DFT results

W2N [I41/amd], Ti migration by the vacancy mechanism, on W's site, paired with a vacancy of W by RPBE on r2SCAN geometries (remark: not checked against measurements; may be off by 1 eV or more, as the host rearranges round the W vacancy; the host's order may not be its lowest; activation energies built on it missed their lab check) -> migration barrier in all three dimensions 6.55 eV, highest transition-state energy among the impurity hops, referenced to the ground-state impurity–vacancy complex 6.51 eV